Compound	Symmetry	Functional	Polycrystalline longitudinal sound velocity [km s⁻¹]	Speed of sound (shear waves, polycrystal) [km s⁻¹]	Debye temperature (elastic) [K]
RbHgF3	Pm-3m	PBE	3.477	1.590	197.2